| compound | system | method | remark | mean optical dielectric constant |
|---|---|---|---|---|
| HfO2 in the tetragonal P42/nmc structure with La replacing 6.25% of the cations, charge-balanced by vacancies on 1.56% of the O sites | fully relaxed, single Hf30La2O63 SQS | DFT-LDA | not checked against measurements; the tetragonal cell is distorted, and is tetragonal only on average | 5.16 |
| monoclinic (P21/c) HfO2 with Sn on 12.5% of the cation sites | stress-free, one quasi-random Hf28Sn4O64 cell | HSE06 hybrid DFT | not checked against measurements | 4.25 |
| ZrO2, tetragonal, S.G. P42/nmc, cation sites 3.12% Ga and 3.12% Ta | fully relaxed, single Zr30GaTaO64 SQS | r²SCAN+rVV10 | not checked against measurements | 5.09 |
| monoclinic P21/c Hf0.5Zr0.5O2 co-doped with La (12.5%) and Ta (12.5%) on the cation sublattice | fully relaxed, single Hf12Zr12La4Ta4O64 SQS | r2SCAN meta-GGA | not checked against measurements | 4.79 |
| HfO2 in the tetragonal P42/nmc structure with Gd replacing 6.25% of the cations, charge-balanced by vacancies on 1.56% of the O sites | in-plane lattice fixed to the polar phase's (111) plane at 0% biaxial strain, most stable orientation of this phase, one Hf30Gd2O63 special quasirandom structure | r2SCAN meta-GGA | not checked against measurements; the tetragonal cell is distorted, and is tetragonal only on average | 4.65 |
| tetragonal P42/nmc ZrO2 | in-plane cell vectors of the polar phase's (101) plane scaled by +3% biaxial strain, own orientation of lowest energy | r²SCAN+rVV10 | not checked against measurements; the tetragonal cell is distorted, and is tetragonal only on average | 5.02 |
| vacancy-compensated Al-doped ZrO2 (monoclinic, P21/c) with 18.8% Al on cation sites and 4.69% vacancies on O sites | fully relaxed, single Zr26Al6O61 SQS | DFT-LDA | not checked against measurements | 4.93 |
| monoclinic P21/c Hf0.5Zr0.5O2 co-doped with Sc (12.5%) and Nb (12.5%) on the cation sublattice | fully relaxed, single Hf12Zr12Sc4Nb4O64 SQS | HSE06 hybrid DFT | not checked against measurements | 4.53 |
| monoclinic P21/c ZrO2 co-doped with Mg (3.12%) and W (3.12%) on the cation sublattice | fully relaxed, single Zr30MgWO64 SQS | DFT-LDA | not checked against measurements | 5.34 |
| Hf0.5Zr0.5O2 in the tetragonal P42/nmc structure with Sr replacing 3.12% of the cations, charge-balanced by vacancies on 1.56% of the O sites | in-plane lattice fixed to the polar phase's (111) plane at -1% biaxial strain, most stable orientation of this phase, one Zr16Hf15SrO63 special quasirandom structure | r²SCAN+rVV10 | not checked against measurements; the tetragonal cell is distorted, and is tetragonal only on average | 4.86 |
| monoclinic (P21/c) Hf0.5Zr0.5O2 with Al on 3.12% of the cation sites and F on 1.56% of the anion sites | stress-free, one quasi-random Zr16Hf15AlO63F cell | r²SCAN+rVV10 | not checked against measurements | 4.66 |
| HfO2 in the tetragonal P42/nmc structure with Cr replacing 6.25% of the cations, charge-balanced by vacancies on 1.56% of the O sites | fully relaxed, single Hf30Cr2O63 SQS | r2SCAN meta-GGA | not checked against measurements; the tetragonal cell is distorted, and is tetragonal only on average | 4.68 |